Simulation summary

When the band of the O-H stretch of hydrogen-bonded OH bonded to Hf and Si (one mode per cell) at the reacting site before the step O-HfCl3* + O → O-HfOCl2* + Cl (earlier: HfCl4 binds at O-H and loses Cl as HCl) on (101)-oriented alpha-cristobalite SiO2 with 4.9 Q3 Si-OH surface sites per nm² (simulation cell of 1.6 nm²) is calculated with rev-vdW-DF2 (remark: such values missed their lab check in r2SCAN+rVV10), the harmonic wavenumber is 3392 cm-1.
We ran PBEsol at r2SCAN's lattice on O_i–Si_Hf in o-hafnium dioxide (space group Pca2_1) (charge +2, at a 3-fold site of O, C1 symmetry, local vibrational mode: the 2nd highest of 4) (remark: its lab check passed, but had no case like this) and found that its harmonic wavenumber is 859 cm-1.